DFT results

Within ωB97M-V/SMD//B3LYP-D4, aqueous-phase HF₂⁻ attack cleaving the Si–O linkage of a Si(OH)₃-OB(OH)₂ cluster representing borosilicate glass (3 added explicit waters, c(etchant) = 1 mol/L, along the associative path) (remark: this method missed its lab check) is found to have a ΔG‡ component at 25 °C from the electronic energy in vacuum of -126.3 kJ/mol, a continuum solvation correction ΔΔG_solv to the free-energy barrier at 25 °C of 79.2 kJ/mol, a zero-point component ΔE_ZPE of the Gibbs activation energy at 25 °C of 17.7 kJ/mol, a thermal enthalpy correction to ΔG‡ (excluding ZPE) at 25 °C of -7.6 kJ/mol and a −TΔ‡S (25 °C) of 71.2 kJ/mol.

the aqueous cleavage of the Ge-H bond of GeH(GeH3)2-H (a cluster model of germanium) by HF (2 further explicit waters, etchant at 1 mol/L, direct path with no adduct) was studied in ωB97M-V/SMD//B3LYP-D4 (remark: this method missed its lab check; ωB97M-V's barriers for Ge and SiGe are far above those from measured etch rates), where its ΔG‡ component at 25 °C from the electronic energy in vacuum equals 153.2 kJ/mol, its continuum solvation correction ΔΔG_solv to the free-energy barrier at 25 °C equals -44.0 kJ/mol, its zero-point component ΔE_ZPE of the Gibbs activation energy at 25 °C equals -4.3 kJ/mol, its thermal enthalpy correction to ΔG‡ (excluding ZPE) at 25 °C equals 0.6 kJ/mol and its −TΔ‡S (25 °C) equals 48.3 kJ/mol.

Within ωB97M-V/SMD//B3LYP-D4, the oxidative attack of H₂O₂ together with HF on the Si–Si bond of the silicon model cluster Si(SiH₃)₂(OH)-SiH₃ in water (3 extra explicit H2O, preassociated etchant at 1 mol/L, concerted oxidation) (remark: this method missed its lab check) is found to have a ΔG‡ component at 25 °C from the electronic energy in vacuum of 24.4 kJ/mol, a continuum solvation correction ΔΔG_solv to the free-energy barrier at 25 °C of 20.7 kJ/mol, a zero-point component ΔE_ZPE of the Gibbs activation energy at 25 °C of 1.8 kJ/mol, a thermal enthalpy correction to ΔG‡ (excluding ZPE) at 25 °C of -1.4 kJ/mol and a −TΔ‡S (25 °C) of 57.9 kJ/mol.

the breaking of the Si–O bond by an aqueous HF₂⁻ ion in a Si(NH₂)₂(OH)-OSiH₃ cluster representing silicon oxynitride (3 added explicit waters, c(etchant) = 1 mol/L, along the associative path) was studied in ωB97M-V/SMD//B3LYP-D4 (remark: this method missed its lab check; probably overstates the barrier, as another protonated group would leave first), where its ΔG‡ component at 25 °C from the electronic energy in vacuum equals 87.7 kJ/mol, its continuum solvation correction ΔΔG_solv to the free-energy barrier at 25 °C equals -10.0 kJ/mol, its zero-point component ΔE_ZPE of the Gibbs activation energy at 25 °C equals -4.7 kJ/mol, its thermal enthalpy correction to ΔG‡ (excluding ZPE) at 25 °C equals -0.8 kJ/mol and its −TΔ‡S (25 °C) equals -0.1 kJ/mol.

the reaction SiH(SiH₃)₂-SiH₃ + NH₂O⁻ (Si-Si cleavage, aqueous, Si cluster model) (3 added explicit waters, c(etchant) = 1 mol/L, along the associative path) was studied in ωB97M-V/SMD//B3LYP-D4 (remark: this method missed its lab check), where its ΔG‡ component at 25 °C from the electronic energy in vacuum equals -52.7 kJ/mol, its continuum solvation correction ΔΔG_solv to the free-energy barrier at 25 °C equals 69.7 kJ/mol, its zero-point component ΔE_ZPE of the Gibbs activation energy at 25 °C equals -4.4 kJ/mol, its thermal enthalpy correction to ΔG‡ (excluding ZPE) at 25 °C equals 1.2 kJ/mol and its −TΔ‡S (25 °C) equals 51.4 kJ/mol.

aqueous-phase Zn–O bond scission by HF in the Zn(OH)(H₂O)₂–OIn(OH)₂(H₂O) cluster model of In-, Ga-, Zn- or Sn-based oxides (IGZO, ITO, etc.) (3 additional explicit water molecules, 1 M etchant, pathway in which the metal first binds the incoming group) was studied in ωB97M-V/SMD//B3LYP-D4 (remark: this method missed its lab check; the metal has fewer neighbors than in many solids, so may react far more easily than its film; the metal may hold too few waters; ωB97M-V's barriers on metals are below measured ones; forms with a further bridge, which can be much lower, were left out), where its ΔG‡ component at 25 °C from the electronic energy in vacuum equals 44.2 kJ/mol, its continuum solvation correction ΔΔG_solv to the free-energy barrier at 25 °C equals -8.9 kJ/mol, its zero-point component ΔE_ZPE of the Gibbs activation energy at 25 °C equals -1.8 kJ/mol, its thermal enthalpy correction to ΔG‡ (excluding ZPE) at 25 °C equals -2.1 kJ/mol and its −TΔ‡S (25 °C) equals 4.1 kJ/mol.

Si-Ge bond breaking by H2O in the water-solvated SiF₃-GeH₃ cluster model of SiGe (in neat water with 3 additional explicit waters, associative route) was studied in ωB97M-V/SMD//B3LYP-D4 (remark: this method missed its lab check; ωB97M-V's barriers for Ge and SiGe are far above those from measured etch rates), where its ΔG‡ component at 25 °C from the electronic energy in vacuum equals 102.8 kJ/mol, its continuum solvation correction ΔΔG_solv to the free-energy barrier at 25 °C equals -65.5 kJ/mol, its zero-point component ΔE_ZPE of the Gibbs activation energy at 25 °C equals -1.8 kJ/mol, its thermal enthalpy correction to ΔG‡ (excluding ZPE) at 25 °C equals 0.8 kJ/mol and its −TΔ‡S (25 °C) equals 39.9 kJ/mol.

Within ωB97M-V/SMD//B3LYP-D4, the aqueous cleavage of the Ge-O bond of GeH3-OH by H2O2 (keeping its O-O bond) (3 added explicit waters, c(etchant) = 1 mol/L, along the associative path) (remark: this method missed its lab check) is found to have a ΔG‡ component at 25 °C from the electronic energy in vacuum of 31.7 kJ/mol, a continuum solvation correction ΔΔG_solv to the free-energy barrier at 25 °C of 15.1 kJ/mol, a zero-point component ΔE_ZPE of the Gibbs activation energy at 25 °C of -4.5 kJ/mol, a thermal enthalpy correction to ΔG‡ (excluding ZPE) at 25 °C of -3.7 kJ/mol and a −TΔ‡S (25 °C) of 52.4 kJ/mol.

Within ωB97M-V/SMD//B3LYP-D4, the aqueous GeF₃-H + HF reaction (Ge-H cleavage) (3 added explicit waters, c(etchant) = 1 mol/L, along the associative path) (remark: this method missed its lab check; ωB97M-V's barriers for Ge and SiGe are far above those from measured etch rates) is found to have a ΔG‡ component at 25 °C from the electronic energy in vacuum of 113.7 kJ/mol, a continuum solvation correction ΔΔG_solv to the free-energy barrier at 25 °C of -84.7 kJ/mol, a zero-point component ΔE_ZPE of the Gibbs activation energy at 25 °C of 3.2 kJ/mol, a thermal enthalpy correction to ΔG‡ (excluding ZPE) at 25 °C of -0.8 kJ/mol and a −TΔ‡S (25 °C) of 52.7 kJ/mol.

Within ωB97M-V/SMD//B3LYP-D4, the OH⁻-induced splitting of the Si–N bond of the water-solvated silicon nitride cluster Si(OH)₃-NHSiH₃ (3 added explicit waters, c(etchant) = 1 mol/L, along the associative path) (remark: this method missed its lab check; ωB97M-V's Si-N barriers are far below those from measured etch rates) is found to have a ΔG‡ component at 25 °C from the electronic energy in vacuum of 47.2 kJ/mol, a continuum solvation correction ΔΔG_solv to the free-energy barrier at 25 °C of 5.5 kJ/mol, a zero-point component ΔE_ZPE of the Gibbs activation energy at 25 °C of -3.5 kJ/mol, a thermal enthalpy correction to ΔG‡ (excluding ZPE) at 25 °C of -5.4 kJ/mol and a −TΔ‡S (25 °C) of 13.2 kJ/mol.

aqueous H₂O₂ oxidation, with HF participating, of the Ge–Si bond in a cluster mimicking SiGe (GeH₂(SiH₃)-SiH₃) (3 extra explicit H2O, preassociated etchant at 1 mol/L, concerted oxidation) was studied in ωB97M-V/SMD//B3LYP-D4 (remark: this method missed its lab check; ωB97M-V's barriers for Ge and SiGe are far above those from measured etch rates), where its ΔG‡ component at 25 °C from the electronic energy in vacuum equals 74.5 kJ/mol, its continuum solvation correction ΔΔG_solv to the free-energy barrier at 25 °C equals -5.3 kJ/mol, its zero-point component ΔE_ZPE of the Gibbs activation energy at 25 °C equals -0.3 kJ/mol, its thermal enthalpy correction to ΔG‡ (excluding ZPE) at 25 °C equals 0.4 kJ/mol and its −TΔ‡S (25 °C) equals 49.1 kJ/mol.

the aqueous cleavage of the Si-Ge bond of Si(GeH3)(OH)2-GeH3 (a cluster model of SiGe) by H2F3⁻ (3 further explicit waters, etchant at 1 mol/L, associative path) was studied in ωB97M-V/SMD//B3LYP-D4 (remark: this method missed its lab check; ωB97M-V's barriers for Ge and SiGe are far above those from measured etch rates), where its ΔG‡ component at 25 °C from the electronic energy in vacuum equals -64.7 kJ/mol, its continuum solvation correction ΔΔG_solv to the free-energy barrier at 25 °C equals 47.3 kJ/mol, its zero-point component ΔE_ZPE of the Gibbs activation energy at 25 °C equals 7.7 kJ/mol, its thermal enthalpy correction to ΔG‡ (excluding ZPE) at 25 °C equals 1.7 kJ/mol and its −TΔ‡S (25 °C) equals 51.6 kJ/mol.

SiF₃–OSi(OH)₂F + H₃O⁺(aq) (Si–O acid hydrolysis, SiO₂ cluster model) (3 added explicit waters, c(etchant) = 1 mol/L, along the associative path) was studied in ωB97M-V/SMD//B3LYP-D4 (remark: this method missed its lab check; probably too high, as the hydronium must stay beside the bond), where its ΔG‡ component at 25 °C from the electronic energy in vacuum equals -5.1 kJ/mol, its continuum solvation correction ΔΔG_solv to the free-energy barrier at 25 °C equals -2.6 kJ/mol, its zero-point component ΔE_ZPE of the Gibbs activation energy at 25 °C equals 12.1 kJ/mol, its thermal enthalpy correction to ΔG‡ (excluding ZPE) at 25 °C equals -6.2 kJ/mol and its −TΔ‡S (25 °C) equals 69.0 kJ/mol.

Within ωB97M-V/SMD//B3LYP-D4, the Si–N bond-breaking reaction between HF and Si(NH₂)₃-N(SiH₃)₂ (silicon nitride in the cluster approximation) under aqueous conditions (3 added explicit waters, c(etchant) = 1 mol/L, along the associative path) (remark: this method missed its lab check; probably overstates the barrier, as another protonated group would leave first; ωB97M-V's Si-N barriers are far below those from measured etch rates) is found to have a ΔG‡ component at 25 °C from the electronic energy in vacuum of 32.2 kJ/mol, a continuum solvation correction ΔΔG_solv to the free-energy barrier at 25 °C of 45.6 kJ/mol, a zero-point component ΔE_ZPE of the Gibbs activation energy at 25 °C of -10.3 kJ/mol, a thermal enthalpy correction to ΔG‡ (excluding ZPE) at 25 °C of -4.9 kJ/mol and a −TΔ‡S (25 °C) of 11.8 kJ/mol.

Within ωB97M-V/SMD//B3LYP-D4, the aqueous oxidation of the Si-Si bond of SiH2(OH)-Si(GeH3)3 (a cluster model of SiGe) by HO2⁻ (3 more waters included explicitly, 1 mol dm⁻³ etchant, oxidation proceeds stepwise) (remark: this method missed its lab check) is found to have a ΔG‡ component at 25 °C from the electronic energy in vacuum of 3.8 kJ/mol, a continuum solvation correction ΔΔG_solv to the free-energy barrier at 25 °C of 20.2 kJ/mol, a zero-point component ΔE_ZPE of the Gibbs activation energy at 25 °C of 1.6 kJ/mol, a thermal enthalpy correction to ΔG‡ (excluding ZPE) at 25 °C of -2.9 kJ/mol and a −TΔ‡S (25 °C) of 5.8 kJ/mol.

the attack of water on silicon (modeled by the SiH(SiH₃)₂-H cluster), aided by HF(aq), with rupture of the Si–H bond (3 added explicit waters, c(etchant) = 1 mol/L, along the associative path) was studied in ωB97M-V/SMD//B3LYP-D4 (remark: this method missed its lab check), where its ΔG‡ component at 25 °C from the electronic energy in vacuum equals 198.3 kJ/mol, its continuum solvation correction ΔΔG_solv to the free-energy barrier at 25 °C equals -113.3 kJ/mol, its zero-point component ΔE_ZPE of the Gibbs activation energy at 25 °C equals -1.4 kJ/mol, its thermal enthalpy correction to ΔG‡ (excluding ZPE) at 25 °C equals 0.1 kJ/mol and its −TΔ‡S (25 °C) equals 50.6 kJ/mol.

Within ωB97M-V/SMD//B3LYP-D4, the aqueous cleavage of the In-O bond of In(OH)2(H2O)-OIn(OH)2(H2O) (a cluster model of In2O3) by HF2⁻ (3 further explicit waters, etchant at 1 mol/L, a path on which the metal first binds the new group) (remark: this method missed its lab check; the metal has fewer neighbors than in many solids, so may react far more easily than its film; the metal may hold too few waters; ωB97M-V's barriers on metals are below measured ones; forms with a further bridge, which can be much lower, were left out) is found to have a ΔG‡ component at 25 °C from the electronic energy in vacuum of 58.8 kJ/mol, a continuum solvation correction ΔΔG_solv to the free-energy barrier at 25 °C of -17.6 kJ/mol, a zero-point component ΔE_ZPE of the Gibbs activation energy at 25 °C of -4.8 kJ/mol, a thermal enthalpy correction to ΔG‡ (excluding ZPE) at 25 °C of 0.0 kJ/mol and a −TΔ‡S (25 °C) of -1.4 kJ/mol.

Within ωB97M-V/SMD//B3LYP-D4, the breaking of the silicon–oxygen bond of Si(OSiH₃)F₂-OSiH₃, a cluster mimicking SiO₂, by the F⁻ anion with the NH₄⁺ cation in water (3 more waters included explicitly, 1 mol dm⁻³ etchant with its components already associated, proceeds associatively) (remark: this method missed its lab check) is found to have a ΔG‡ component at 25 °C from the electronic energy in vacuum of 152.4 kJ/mol, a continuum solvation correction ΔΔG_solv to the free-energy barrier at 25 °C of -99.4 kJ/mol, a zero-point component ΔE_ZPE of the Gibbs activation energy at 25 °C of -9.6 kJ/mol, a thermal enthalpy correction to ΔG‡ (excluding ZPE) at 25 °C of -6.7 kJ/mol and a −TΔ‡S (25 °C) of 14.3 kJ/mol.

the aqueous cleavage of the Si-N bond of Si(NH2)2F-NH2 (a cluster model of silicon nitride) by water (helped by H3PO4) (3 further explicit waters, etchant at 1 mol/L, associative path) was studied in ωB97M-V/SMD//B3LYP-D4 (remark: this method missed its lab check; ωB97M-V's Si-N barriers are far below those from measured etch rates), where its ΔG‡ component at 25 °C from the electronic energy in vacuum equals 125.8 kJ/mol, its continuum solvation correction ΔΔG_solv to the free-energy barrier at 25 °C equals -27.6 kJ/mol, its zero-point component ΔE_ZPE of the Gibbs activation energy at 25 °C equals -0.2 kJ/mol, its thermal enthalpy correction to ΔG‡ (excluding ZPE) at 25 °C equals -3.1 kJ/mol and its −TΔ‡S (25 °C) equals 4.6 kJ/mol.

Within ωB97M-V/SMD//B3LYP-D4, the aqueous cleavage of the Si-O bond of Si(OH)-O at a bridgehead of the cage Si(OSiH2O)3SiH (a cluster model of SiO2) by water (in neat water with 3 additional explicit waters, associative route) (remark: this method missed its lab check) is found to have a ΔG‡ component at 25 °C from the electronic energy in vacuum of 59.6 kJ/mol, a continuum solvation correction ΔΔG_solv to the free-energy barrier at 25 °C of -23.9 kJ/mol, a zero-point component ΔE_ZPE of the Gibbs activation energy at 25 °C of 3.4 kJ/mol, a thermal enthalpy correction to ΔG‡ (excluding ZPE) at 25 °C of -5.4 kJ/mol and a −TΔ‡S (25 °C) of 59.8 kJ/mol.

Within ωB97M-V/SMD//B3LYP-D4, the oxidation of the Ge–Si bond in the SiGe cluster model Ge(SiH₃)(OH)₂-SiH₃ by HO₂⁻ in water (2 more waters included explicitly, 1 mol dm⁻³ etchant, oxidation proceeds stepwise) (remark: this method missed its lab check; another path, with a much lower barrier, may be taken instead; ωB97M-V's barriers for Ge and SiGe are far above those from measured etch rates) is found to have a ΔG‡ component at 25 °C from the electronic energy in vacuum of 44.7 kJ/mol, a continuum solvation correction ΔΔG_solv to the free-energy barrier at 25 °C of 1.9 kJ/mol, a zero-point component ΔE_ZPE of the Gibbs activation energy at 25 °C of -4.4 kJ/mol, a thermal enthalpy correction to ΔG‡ (excluding ZPE) at 25 °C of -0.4 kJ/mol and a −TΔ‡S (25 °C) of 2.6 kJ/mol.

the Si–N bond-breaking reaction between HF and Si(NHSiH₃)₂F-NHSiH₃ (silicon nitride in the cluster approximation) under aqueous conditions (3 added explicit waters, c(etchant) = 1 mol/L, along the associative path) was studied in ωB97M-V/SMD//B3LYP-D4 (remark: this method missed its lab check; ωB97M-V's Si-N barriers are far below those from measured etch rates), where its ΔG‡ component at 25 °C from the electronic energy in vacuum equals -12.6 kJ/mol, its continuum solvation correction ΔΔG_solv to the free-energy barrier at 25 °C equals 4.1 kJ/mol, its zero-point component ΔE_ZPE of the Gibbs activation energy at 25 °C equals 3.3 kJ/mol, its thermal enthalpy correction to ΔG‡ (excluding ZPE) at 25 °C equals -0.7 kJ/mol and its −TΔ‡S (25 °C) equals 53.9 kJ/mol.

the aqueous oxidation of the Si-Si bond of Si(OH)-Si under the dimer of a nine-atom cage cut from Si(100) and capped with H (a cluster model of silicon) by H2O2 (3 more waters included explicitly, 1 mol dm⁻³ etchant, oxidation proceeds stepwise) was studied in ωB97M-V/SMD//B3LYP-D4 (remark: this method missed its lab check), where its ΔG‡ component at 25 °C from the electronic energy in vacuum equals 3.1 kJ/mol, its continuum solvation correction ΔΔG_solv to the free-energy barrier at 25 °C equals 29.5 kJ/mol, its zero-point component ΔE_ZPE of the Gibbs activation energy at 25 °C equals -0.6 kJ/mol, its thermal enthalpy correction to ΔG‡ (excluding ZPE) at 25 °C equals -3.5 kJ/mol and its −TΔ‡S (25 °C) equals 61.6 kJ/mol.

the aqueous cleavage of the Si-O bond of Si(OH)-O at a bridgehead of the cage Si(OSiH2O)3SiH (a cluster model of SiO2) by HF with H3O⁺ (3 more waters included explicitly, 1 mol dm⁻³ etchant with its components already associated, proceeds associatively) was studied in ωB97M-V/SMD//B3LYP-D4 (remark: this method missed its lab check), where its ΔG‡ component at 25 °C from the electronic energy in vacuum equals 2.9 kJ/mol, its continuum solvation correction ΔΔG_solv to the free-energy barrier at 25 °C equals -14.3 kJ/mol, its zero-point component ΔE_ZPE of the Gibbs activation energy at 25 °C equals 17.3 kJ/mol, its thermal enthalpy correction to ΔG‡ (excluding ZPE) at 25 °C equals -3.4 kJ/mol and its −TΔ‡S (25 °C) equals 67.4 kJ/mol.

Within ωB97M-V/SMD//B3LYP-D4, aqueous Si-O scission with H₃PO₄ as the etching species (Si(OSiH₃)₂Cl-OSiH₃ cluster for SiO₂) (3 added explicit waters, c(etchant) = 1 mol/L, along the associative path) (remark: this method missed its lab check) is found to have a ΔG‡ component at 25 °C from the electronic energy in vacuum of -62.2 kJ/mol, a continuum solvation correction ΔΔG_solv to the free-energy barrier at 25 °C of 63.5 kJ/mol, a zero-point component ΔE_ZPE of the Gibbs activation energy at 25 °C of 5.7 kJ/mol, a thermal enthalpy correction to ΔG‡ (excluding ZPE) at 25 °C of -7.1 kJ/mol and a −TΔ‡S (25 °C) of 79.4 kJ/mol.

the aqueous cleavage of the Si-Ge bond of Si(GeH3)(OH)2-GeH3 (a cluster model of SiGe) by HF2⁻ (no further explicit waters, etchant at 1 mol/L, associative path) was studied in ωB97M-V/SMD//B3LYP-D4 (remark: this method missed its lab check; with so few waters the separated reactants lie too high, so the etchant seems too reactive; ωB97M-V's barriers for Ge and SiGe are far above those from measured etch rates), where its ΔG‡ component at 25 °C from the electronic energy in vacuum equals 55.5 kJ/mol, its continuum solvation correction ΔΔG_solv to the free-energy barrier at 25 °C equals -22.2 kJ/mol, its zero-point component ΔE_ZPE of the Gibbs activation energy at 25 °C equals 0.6 kJ/mol, its thermal enthalpy correction to ΔG‡ (excluding ZPE) at 25 °C equals -0.3 kJ/mol and its −TΔ‡S (25 °C) equals 1.6 kJ/mol.

the Ge(GeH₃)(OH)₂-H + HO₂⁻ reaction (aqueous Ge–H oxidation, Ge cluster model) (3 more waters included explicitly, 1 mol dm⁻³ etchant, oxidation proceeds stepwise) was studied in ωB97M-V/SMD//B3LYP-D4 (remark: this method missed its lab check; probably too high, as this functional overestimates saddles with a long O-O bond; ωB97M-V's barriers for Ge and SiGe are far above those from measured etch rates), where its ΔG‡ component at 25 °C from the electronic energy in vacuum equals -31.9 kJ/mol, its continuum solvation correction ΔΔG_solv to the free-energy barrier at 25 °C equals 82.7 kJ/mol, its zero-point component ΔE_ZPE of the Gibbs activation energy at 25 °C equals 3.6 kJ/mol, its thermal enthalpy correction to ΔG‡ (excluding ZPE) at 25 °C equals -0.3 kJ/mol and its −TΔ‡S (25 °C) equals 52.3 kJ/mol.

aqueous Si-O scission with HF as the etching species (Si(OSiH₃)(OH)₂-OH cluster for SiO₂) (3 added explicit waters, c(etchant) = 1 mol/L, along the associative path) was studied in ωB97M-V/SMD//B3LYP-D4 (remark: this method missed its lab check), where its ΔG‡ component at 25 °C from the electronic energy in vacuum equals 25.7 kJ/mol, its continuum solvation correction ΔΔG_solv to the free-energy barrier at 25 °C equals -36.4 kJ/mol, its zero-point component ΔE_ZPE of the Gibbs activation energy at 25 °C equals 10.9 kJ/mol, its thermal enthalpy correction to ΔG‡ (excluding ZPE) at 25 °C equals -3.4 kJ/mol and its −TΔ‡S (25 °C) equals 58.3 kJ/mol.

the wet chemical oxidation of the Si-Si bond of SiHF₂-SiH₃ (Si cluster model) with aqueous H₂O₂ (3 more waters included explicitly, 1 mol dm⁻³ etchant, oxidation proceeds stepwise) was studied in ωB97M-V/SMD//B3LYP-D4 (remark: this method missed its lab check), where its ΔG‡ component at 25 °C from the electronic energy in vacuum equals -16.5 kJ/mol, its continuum solvation correction ΔΔG_solv to the free-energy barrier at 25 °C equals 24.7 kJ/mol, its zero-point component ΔE_ZPE of the Gibbs activation energy at 25 °C equals 0.6 kJ/mol, its thermal enthalpy correction to ΔG‡ (excluding ZPE) at 25 °C equals -1.4 kJ/mol and its −TΔ‡S (25 °C) equals 53.6 kJ/mol.

Within ωB97M-V/SMD//B3LYP-D4, aqueous-phase scission of the silicon–oxygen bond in Si(OH)F₂-OSiH₃ (a molecular model for SiO₂) by the F⁻ ion (6 added explicit waters, c(etchant) = 1 mol/L, along the associative path) (remark: this method missed its lab check) is found to have a ΔG‡ component at 25 °C from the electronic energy in vacuum of 72.7 kJ/mol, a continuum solvation correction ΔΔG_solv to the free-energy barrier at 25 °C of -26.0 kJ/mol, a zero-point component ΔE_ZPE of the Gibbs activation energy at 25 °C of -2.3 kJ/mol, a thermal enthalpy correction to ΔG‡ (excluding ZPE) at 25 °C of -5.3 kJ/mol and a −TΔ‡S (25 °C) of 12.6 kJ/mol.

Within ωB97M-V/SMD//B3LYP-D4, the aqueous cleavage of the Y-O bond of Y(OH)2(H2O)-OSi(OH)3 (a cluster model of a silicate of Y) by H2O2 (keeping its O-O bond) (3 further explicit waters, etchant at 1 mol/L, a path on which the metal first binds the new group) (remark: this method missed its lab check; the metal has fewer neighbors than in many solids, so may react far more easily than its film; the metal may hold too few waters; ωB97M-V's barriers on metals are below measured ones; forms with a further bridge, which can be much lower, were left out) is found to have a ΔG‡ component at 25 °C from the electronic energy in vacuum of -34.2 kJ/mol, a continuum solvation correction ΔΔG_solv to the free-energy barrier at 25 °C of 80.5 kJ/mol, a zero-point component ΔE_ZPE of the Gibbs activation energy at 25 °C of -1.8 kJ/mol, a thermal enthalpy correction to ΔG‡ (excluding ZPE) at 25 °C of -5.3 kJ/mol and a −TΔ‡S (25 °C) of 13.2 kJ/mol.

Within ωB97M-V/SMD//B3LYP-D4, the Si–Ge bond-breaking reaction of water with SiH₂(GeH₃)-GeH₃ (a cluster mimicking SiGe) promoted by aqueous ethane-1,2-diamine (3 added explicit waters, c(etchant) = 1 mol/L, along the associative path) (remark: this method missed its lab check; ωB97M-V's barriers for Ge and SiGe are far above those from measured etch rates) is found to have a ΔG‡ component at 25 °C from the electronic energy in vacuum of -3.1 kJ/mol, a continuum solvation correction ΔΔG_solv to the free-energy barrier at 25 °C of 16.0 kJ/mol, a zero-point component ΔE_ZPE of the Gibbs activation energy at 25 °C of 3.5 kJ/mol, a thermal enthalpy correction to ΔG‡ (excluding ZPE) at 25 °C of 0.5 kJ/mol and a −TΔ‡S (25 °C) of 52.6 kJ/mol.